Within LDA, BiGaCsH (P3m1) is found to have a C44 of 17.70 GPa, a Poisson's ratio from the Hill-averaged bulk and shear moduli of 0.262, a longitudinal wave velocity of the polycrystalline aggregate of 2.822 km/s, a transverse sound velocity v_t of the polycrystalline aggregate of 1.602 km/s and a θ_D from the mean sound velocity of 175.1 K. An indium-for-mercury substitution (InHg) (site 4 of 4) in ordered HgS0.25Te0.75 (R3m) (1 in every 16 substituted) was studied in PBEsol, where its substitution energy equals -0.37 eV. Within r²SCAN+rVV10, MgHf2Ni2 (P4/mbm) is found to have a volume per atom of 16.5 Å^3/atom. Within SevenNet-l3i5 (machine-learned potential), BiAlPbBaO6 (F-43m) is found to have a volume per atom of 13.6 Å^3/atom. Within HSE06, PtCs4O4(010) (C2/m) (6.6-Å-thick slab) is found to have an ionization energy of 2.39 eV. A neutral La-on-Ir antisite (site 2 of 3) in LaIr2Ge (I41/amd) (32-atom cell) was studied in r²SCAN, where its average nearest-neighbor outward relaxation at the defect site equals 0.372 Å and its displacement d_max of the most displaced host atom equals 0.375 Å. Within SevenNet-0 (machine-learned potential), Sc6PtSeS (P-6) is found to have a bulk modulus of 100 GPa. A ruthenium-for-indium substitution (RuIn) (site 1 of 2) in bixbyite In2O3 (Ia-3) (1 in every 16 substituted) was studied in PBEsol+DMFT, where its maximum PM-phase persistent d-shell moment equals 0.959 μ_B and its maximum equal-time d-shell moment equals 1.368 μ_B. Within SCAN+rVV10, MoGaO4F(001) (P4/nmm) (8.0-Å-thick slab) is found to have an electron affinity (EA) of 4.88 eV. Within HISS, IrLaGe(11-20) (P63/mmc) (4.3-Å-thick slab) (remark: doubtful) is found to have a density of states within about 0.2 eV of the Fermi energy of 0.421 states/eV per atom. A 2D sheet of Zr2HfS6 (R-3) (1L) was studied in HSE06+D3, where its computed smallest valence-to-conduction band gap at the same k-point equals 2.580 eV. Within HSE06, neutral antisite tantalum on the hafnium sublattice (TaHf) (next to 4 C and 2 N) in Ta2Hf2C3N (Pmmm) (periodic cell with 32 atoms) is found to have a density of states within about 0.4 eV of the Fermi energy of 0.212 states/eV per atom. Within LDA+SOC, a sodium-for-palladium substitution (NaPd) in B2 AlPd (1 in every 16 substituted) is found to have a density of states within about 0.4 eV of the Fermi energy of 0.326 states/eV per atom. Ga substituting for Al in Pt3Al (Pm-3m) (1 in 8) was studied in HSE06, where its substitution energy equals 0.99 eV. Within PBEsol, RuHfSc4 (P4/mmm) is found to have a density of states within about 0.4 eV of the Fermi energy of 1.074 states/eV per atom. Within r²SCAN, CoOsBaO6(11-20) (P312) (7.6-Å-thick slab) is found to have an electron affinity (EA) of 5.24 eV. The (110) surface of HC2N3 (Cmc21) (7.7 Å film) was studied in optB86b-vdW, where its ionization energy equals 6.73 eV. A sheet of Zr3S5Te (P31m) (1 layer) was studied in HSE06+D3, where its cleaving energy equals 0.21 J/m^2. Within HSE06, a (10-10)-oriented slab of CoKCl3 (thickness ≈ 12 Å, indices referred to the ordered cell, Rb substituted for the outermost K) (remark: doubtful) is found to have an electron affinity (EA) of 2.47 eV. Neutral antisite tantalum on the arsenic sublattice (Ta_As) (next to 4 As, 4 Ta and 1 V) in VTaSi2As2 (P4mm) (24-atom cell, chemical potentials of the pure elements) was studied in LAK (remark: doubtful: it includes the strain energy of another functional's geometry), where its formation energy E_f equals 2.89 eV. Within MS1, GeScGaTe4 (I-4) is found to have a volume per atom of 35.9 Å^3/atom. Within HISS+SOC, Rh3Ir2(010) (P21/m) (7.6-Å-thick slab) is found to have a density of states within about 0.2 eV of the Fermi energy of 0.891 states/eV per atom. A carbon-for-nitrogen substitution (CN) in InIrCa2N (P4/mmm) (1 in every 6 substituted) was studied in HSE06, where its substitution energy equals 0.62 eV. Within v2-sregTM, ordered HfSb0.25As0.25P0.5 (P-6m2) is found to have a density of states within about 0.2 eV of the Fermi energy of 0.215 states/eV per atom.